ThLi2N2 [P-3] by HSEsol -> computed minimum direct band gap 3.422 eV